First-principles data

Q: What does HSE06 hybrid DFT give for the (010) surface of SrTlO2Br in P21/m (8.7 Å film)?
A: The electron affinity χ is 2.9 eV.

Q: What does GGA-PBEsol give for Sb(Si) in Sr3SiO in Imma (1 in 8) (remark: doubtful)?
A: The net spin magnetization integrated over the cell is 0.239 μ_B and the maximum local spin moment is 0.005 μ_B.

Q: What does PET-OMat-S (machine-learned potential) give for Hf5VRu4(110) in P4/mmm (9.1 Å film)?
A: The specific surface energy is 2.0 J/m2.

Task: estimate the GGA-PBEsol result for Co2PdPtNi8 in C2/m.
Answer: bulk modulus B0 231 GPa

Task: estimate the PET-OMAD-S (machine-learned potential) result for Hf3In4(110) in P4/mbm (14.3 Å film).
Answer: specific surface energy 1.1 J/m2

Task: estimate the HSE06+D3 result for AgAuCl4 in C2/c.
Answer: computed lowest direct bandgap 2.139 eV

Q: What does rev-vdW-DF2 give for W(Y) in YB6 in Pm-3m (1 in 4)?
A: The average DOS within approximately ±0.4 eV of the Fermi level is 0.186 states/eV per atom.

Q: What does HSE06 hybrid DFT give for CdHg4SeTe4(010) in Imm2 (6.8 Å film)?
A: The electron affinity χ is 4.2 eV.

Task: estimate the PET-OMAD-S (machine-learned potential) result for V(Ta)^{0} (8-fold site) in Ta5Si3N in P6_3/mcm (36-atom cell, from the pure elements).
Answer: formation energy 1.3 eV

Task: estimate the HSE06 hybrid DFT result for Ga substituting for Mg in MgZrO3 in R-3 (1 in 8).
Answer: computed maximum gap around the Fermi energy 5.625 eV and computed HOMO-LUMO energy gap ΔEHL 0.000 eV

Q: What does r2SCAN meta-GGA give for a thin (001)-oriented layer of Pd2Te (about 12 Å thick, with Pt for the outermost Pd)?
A: The work function φ is 4.9 eV.

Q: What does OFR2 give for Cr4Ga in I4/m (remark: doubtful: it includes the strain energy of another functional's geometry)?
A: The ΔHf is 0.0 eV/atom.

Q: What does r2SCAN+D3(BJ) give for Hf4MoPd(110) in P4/mmm (4.7 Å film) (remark: doubtful)?
A: The average DOS within approximately ±0.2 eV of the Fermi level is 0.951 states/eV per atom.

Task: estimate the GGA-PBEsol result for Fe2IrRh6(001) in C2/m (12.9 Å film).
Answer: average DOS within approximately ±0.2 eV of the Fermi level 1.373 states/eV per atom, degree of spin polarisation around EF 9.18 % and maximum local spin moment 2.955 μ_B

Task: estimate the r2SCAN+rVV10 result for IrCo2Ni2Al5(110) in P4mm (8.2 Å film).
Answer: average DOS within approximately ±0.2 eV of the Fermi level 0.407 states/eV per atom, degree of spin polarisation around EF 14.96 % and maximum local spin moment 1.165 μ_B

Task: estimate the r2SCAN meta-GGA result for V(Sn)^{0} in U2Ir2Sn in P4/mbm (30-atom cell).
Answer: average DOS within approximately ±0.4 eV of the Fermi level 1.312 states/eV per atom, degree of spin polarisation around EF 50.44 %, net spin magnetization integrated over the cell 21.28 μ_B and maximum local spin moment 1.843 μ_B